half-Heusler ScAuSn (F-43m), (110) surface, 9.1 Å film; vdW-DF-C09; electron work function: 3.9 eV
B20 CrSi(001) surface, 9.1 Å slab; GGA-PBEsol (remark: doubtful); electron work function: 4.4 eV; vs observed: CrSi (P213): work function 3.47 eV (298 K)
D022 TiAl3(100) surface, 7.6 Å slab; GGA-PBEsol; electron work function: 4.4 eV
CoPd2Ni(110) surface (Pmm2), 8.5 Å slab; GGA-PBEsol; electron work function: 5.1 eV
WMoC(001) surface (P21212), 18.1 Å slab; r²SCAN; electron work function: 4.3 eV
TaNbN2(11-20) surface (P-6m2), 8.8 Å slab; DFT-LDA; electron work function: 4.5 eV
TaAs(110) surface (I41md), 6.1 Å slab; GGA-PBEsol; electron work function: 4.2 eV
rock-salt EuO(110) surface, 5.3 Å slab; r²SCAN; electron work function: 2.3 eV; vs observed: EuO (Fm-3m): work function 2 eV